Simulation summary

## dialuminum triselenide [Imm2]
HSE03 results
calculated direct gap E<sub>g</sub>,dir: 2.289 eV
observed: Al2Se3 (wurtzite, P63mc): band gap = 3.1 eV (298 K)

## Pt<sub>2</sub>PdNi<sub>4</sub> intermetallic [R3m]
DFT-r2SCAN results
lattice constant a: 2.668 Å
c-axis length: 44.28 Å
volumetric mass density: 13.35 g/cm3
mean nearest-neighbour distance: 2.543 Å
smallest interatomic separation: 2.461 Å